Calculations on infinite-layer FeCaO2 (P4/mmm, #123) with revPBE yield a DOS within ~0.2 eV of E_F of 0.449 states/eV per atom, an average band velocity magnitude at E_F of 3.519 10⁵ m/s, a spin polarisation in the vicinity of the Fermi level of -64.22 % and a largest single-site spin moment (m_max) of 2.671 Bohr magnetons.
With PBE, we obtain for rhombohedral Nb2Ti3N5 (R-3m, #166) a volume of 10.1 Å^3/atom.
Calculations on Mg4S3Te (Pm) (+0.75% uniaxial strain along [010]) with PBEsol yield an electron effective mass of 0.23 m0.
With PBEsol, we obtain for rhombohedral Cd5LiO3F5 (R3m, #160) (-0.5% biaxial strain in the (0001) plane) a strain energy per atom of 0.280 meV/atom and an average in-plane stress (tensile positive) of -0.531 GPa.
Calculations on cubic NiPdSi (F-43m, #216) with LDA yield an electronic DOS g(E_F) of 0.551 states/eV per atom, an average band velocity magnitude at E_F of 7.271 10⁵ m/s, a c11 of 207.8 GPa, a c12 of 177.7 GPa and a c44 of -7.69 GPa.
Calculations on orthorhombic W2NbSi6 (C222, #21) (+2% uniaxial strain along [100]) with PBEsol yield a theoretical E_gap of 0.00 eV.
Calculations on orthorhombic ReMo (Cmmm, #65) with PBE yield a volume of 15.4 Å^3/atom.
Calculations on rhombohedral AlIn4P5 (R3m, #160) (+1% uniaxial strain along [0001]) with PBEsol yield an electron effective mass of 0.07 m0.